Computed values

[LDA] ordered InSbSe1.5Te1.5, ultrathin sheet, in the unit cell of Bi2Sb2Se3Te3: calculated band gap E_g = 0.00 eV
[GW (G0W0 from PBE)] ordered Ge0.25Si0.75 (P-4m2): calculated band gap E_g = 0.78 eV
[optB88-vdW] YAlO3 (R-3c), R-3c starting geometry: calculated band gap E_g = 5.10 eV
[r²SCAN] NbTi2Si2Ge (P2/m): calculated band gap E_g = 0.00 eV
[HSE06@PBE] Ga4Al2P3Sb3 (P-4m2), uniaxially strained by -2.4% along [110]: calculated band gap E_g = 0.81 eV
[PBE] K2HgO2 (I4/mmm), -3% (110) biaxial strain, out-of-plane dimension fixed: calculated band gap E_g = 2.09 eV
[LDA] In3B4N7 (Cm), at a pressure of 2 GPa: calculated band gap E_g = 1.90 eV
[HSE06@PBE] In5GaP6 (P-4m2): calculated band gap E_g = 1.46 eV